Formula	Case	Functional	Remark	Result
gaseous MnOF⁺	quartet, cation of: fluorooxomanganese	ωB97X-D3(BJ)	-	Hirshfeld charge on the Mn atom 1.11 e; Hirshfeld charge on the O atom 0.02 e; Hirshfeld charge on the F atom -0.13 e; Hirshfeld spin population on the Mn atom 3.72; Hirshfeld spin population on the O atom -0.86; Hirshfeld spin population on the F atom 0.14
non-crystalline In–Ga–Zn oxide with [In]:[Ga]:[Zn] = 5:1:3	In atom (bonded to 5 O and 1 H; to 5 O without the defect; 2.08 Å from the defect) at an O vacancy holding two H (charge 0; as two H on metals; the missing O was bonded to 3 In and 1 Zn; nearest metals In at 1.9 Å, In at 2.5 Å, In at 2.5 Å, Zn at 2.6 Å and In at 3.6 Å)	LAK on r2SCAN geometries	such values missed their lab check, which had only other elements; a learned potential made the glass	quadrupole coupling C_Q of ¹¹⁵In -270 MHz